Simulation summary

When an added Si atom (bonded to 4 Si at 2.19 to 2.27 Å; 0.4 Å into the 4H-SiC from the interface at the C face (000-1) of 4H-SiC) at Si on C's site (charge +1; spin moment 1 μB; 0.4 Å into the 4H-SiC from the interface at the C face (000-1) of 4H-SiC) in a stack of SiO2/4H-SiC structure with polar interfaces is calculated with DFT-HSE06 (remark: one small model of the interface), the silicon partial atomic charge (IAO scheme, ground state) is -0.20 e.